Computed values

Formula	System	Functional	Remark	Result
amorphous HfO2 with 6.7 OH per nm²	reaction O-H* + HfCl4 → O-HfCl3* + HCl at a full inhibitor layer of butylamine (bound by BuNH2 + OH* → C4H10N* + H2O; 4.2 per nm²), less one molecule per cell,, 1.19 nm² cell	rev-vdW-DF2//r²SCAN+rVV10	not checked against measurements; one patch of a glass that a learned potential made	reaction energy to the adsorbed products, relative to the separated reactants -0.74 eV
amorphous InGaZnO4 quenched at 270 K/ps	O atom (bonded to 1 In and 2 Ga; 3.59 Å from the defect) at interstitial H (charge -1; as a hydroxyl; nearest metals Ga at 2.3 Å, Ga at 2.8 Å, In at 3.3 Å, In at 3.3 Å and In at 3.6 Å)	HSE06 on r²SCAN geometries	such values missed their lab check; a learned potential made the glass; metals trap two of the electrons, and in HSE06 such forms are almost never as stable as charge +1	¹⁷O NMR quadrupolar coupling parameter C_Q 4.84 MHz
(101) surface of α-cristobalite SiO2 with a single-silanol density of 4.9 nm⁻²	O atom (in Cl2HOZr; bonded to H and Zr; donating an H bond to O) of the adsorbed product of the step O-ZrCl3* + H2O → O-ZrCl2(OH)* + HCl (earlier: ZrCl4 binds at O-H and loses Cl as HCl), coverage 0.61 per nm²	r²SCAN ΔSCF on r²SCAN+rVV10 geometries	its lab check passed, but had no case like this; the product may have lower forms	O 1s binding energy (referenced to the vacuum level of the adsorbate-free surface, calibrated to one measured line) 536.93 eV; ΔBE(O 1s) vs. the substrate peak -1.05 eV; initial-state part of BE(O 1s) − BE(substrate O 1s) -0.67 eV; O 1s XPS shift due to final-state effects, measured from the substrate's own peak -0.38 eV
N_O defect in a-In-Ga-Zn-O with a cation ratio of In:Ga:Zn = 3:1:2	at an O site originally bonded to Ga at 1.95 Å, In at 2.08 Å, In at 2.19 Å, In at 2.27 Å	r2SCAN	a learned potential made the glass; not checked against measurements, and a related check on crystals missed; a single hole may be bound too weakly; one site in one model	(1+/0) level's depth below the conduction band minimum 0.11 eV; (0/1−) level's depth below the conduction band minimum 0.72 eV; (1+/0) level relative to the valence band maximum 1.06 eV; (0/1−) level relative to the valence band maximum 0.45 eV